We ran r²SCAN on an O atom (bonded to 2 In and 1 Zn at 1.87 to 2.13 Å) in amorphous In-Zn oxide (In:Zn = 1:1) (defect-free, quenched sample 4) (remark: such values missed their lab check; a learned potential made the glass) and found that its C_Q(¹⁷O) is 3.13 MHz and its quadrupolar asymmetry is 0.09. We ran HSE06 on r²SCAN geometries on an O atom (bonded to 1 In, 1 Ga and 2 Zn; 3.61 Å from the defect) at interstitial H (charge +1; as a hydroxyl; nearest metals Ga at 2.5 Å, Ga at 2.6 Å, Ga at 2.7 Å, In at 2.8 Å and Zn at 2.8 Å) in amorphous InGaZnO4 (cooled at 270 K/ps) (remark: such values missed their lab check; a learned potential made the glass) and found that its C_Q(¹⁷O) is 2.37 MHz. When an O atom (bonded to 3 In and 1 Zn at 1.96 to 2.30 Å) in amorphous indium gallium zinc oxide with an atomic ratio of In:Ga:Zn = 1:1:2 (sample 5, generated by quenching, no defect introduced) is calculated with HSE06 on r²SCAN geometries (remark: such values missed their lab check; a learned potential made the glass), the C_Q(¹⁷O) is -2.02 MHz. We ran HSE06 on r²SCAN geometries on an O atom (bonded to 3 In and 1 Zn; 3.70 Å from the defect) at interstitial H (charge -1; as a hydroxyl; nearest metals Zn at 2.3 Å, Zn at 2.4 Å, Zn at 2.5 Å, In at 2.5 Å and Zn at 2.7 Å) in amorphous indium gallium zinc oxide with an atomic ratio of In:Ga:Zn = 2:1:3 (remark: such values missed their lab check; a learned potential made the glass; it may ionize in a larger cell; metals trap two of the electrons, and in HSE06 such forms are almost never as stable as charge +1; includes a lasting rearrangement of the glass) and found that its C_Q(¹⁷O) is 1.50 MHz. When an O atom (bonded to 1 In and 2 Ga; 2.72 Å from the defect) at interstitial H (charge -1; as H on metal; nearest metals Ga at 1.7 Å, Ga at 1.8 Å, Ga at 2.3 Å, Ga at 2.8 Å and In at 3.3 Å) in amorphous In-Ga oxide (In:Ga = 1:5) is calculated with LAK on r²SCAN geometries (remark: such values missed their lab check; a learned potential made the glass; usually not the lowest form at this charge), the C_Q(¹⁷O) is 6.07 MHz. When an O atom (bonded to 1 In, 1 Ga and 1 Zn at 1.83 to 2.05 Å) in amorphous indium gallium zinc oxide with an atomic ratio of In:Ga:Zn = 1:2:1 (sample 2, generated by quenching, no defect introduced) is calculated with LAK on r²SCAN geometries (remark: such values missed their lab check; a learned potential made the glass), the C_Q(¹⁷O) is 3.93 MHz. When an O atom (bonded to 3 In at 2.09 to 2.15 Å) in In2O3 in the amorphous state (sample 3, generated by quenching, no defect introduced) is calculated with r²SCAN (remark: such values missed their lab check; a learned potential made the glass), the C_Q(¹⁷O) is 4.89 MHz and the quadrupolar asymmetry is 0.60. When an O atom (bonded to 2 In and 1 Ga; 3.52 Å from the defect) at an O vacancy (charge 0; the missing O was bonded to 4 In; nearest metals In at 1.7 Å, In at 2.1 Å, In at 2.5 Å, In at 2.6 Å and Ga at 3.8 Å) in amorphous In-Ga oxide (In:Ga = 1:1) is calculated with r²SCAN (remark: such values missed their lab check; a learned potential made the glass; includes a lasting rearrangement of the glass), the C_Q(¹⁷O) is 5.76 MHz and the quadrupolar asymmetry is 0.32.